Calculated properties

NiAl (110) on a RbBr (100) substrate was studied in r2SCAN+rVV10 with HSE06 band edges (remark: this method failed a lab check: a barrier's change between two metals on one substrate), where its electron injection barrier equals 2.80 eV and its hole injection barrier equals 2.56 eV.
R-3m PtCoO2(01-12) on F-43m TaRuSb(110) was studied in r2SCAN+rVV10 with HSE06 band edges (remark: this method failed a lab check: a barrier's change between two metals on one substrate), where its electron injection barrier equals 0.620 eV and its hole injection barrier equals 0.627 eV.
Within r2SCAN with HSE06 band edges, a Nb/AlSb (110) stack (remark: this method failed a lab check: a barrier's change between two contacts on one III–V crystal; this method failed a lab check: a barrier's change between two nitrides or other such compounds on Si or Ge) is found to have an electron injection barrier of 0.745 eV and a hole injection barrier of 0.826 eV.
Cu (100) on a PbSb2O6 (11-20) substrate was studied in r2SCAN+rVV10 with HSE06 band edges (remark: this method failed a lab check: a barrier's change between two metals on one substrate), where its electron injection barrier equals 1.38 eV and its hole injection barrier equals 1.83 eV.
1L MoSi2N4/ZrTe2 was studied in r2SCAN+rVV10 with HSE06 band edges (remark: this method failed a lab check: a barrier's change between two contacts, against spectra), where its electron injection barrier equals 1.36 eV and its hole injection barrier equals 1.02 eV.
Within r2SCAN with hybrid band edges, the 4H-SiC/amorphous Sc0.6Hf0.4O1.7 interface (remark: a learned potential made the glass; this method failed a lab check: barrier for electrons) is found to have a band offset CBM(Sc0.6Hf0.4O1.7) − CBM(4H-SiC) of 0.770 eV.
Within r2SCAN with HSE06 band edges, Pt2Si on Ga2AsP(110) (remark: this method failed a lab check: a barrier's change between two contacts on one III–V crystal; this method failed a lab check: a barrier's change between two nitrides or other such compounds on Si or Ge) is found to have an electron injection barrier of 1.22 eV and a hole injection barrier of 0.586 eV.
Within r2SCAN+rVV10 with HSE06 band edges, YAg (110) on a Ge2Sb2Te5 (0001) substrate (remark: this method failed a lab check: a barrier's change between two metals on one substrate) is found to have an electron injection barrier of -0.211 eV and a hole injection barrier of 0.544 eV.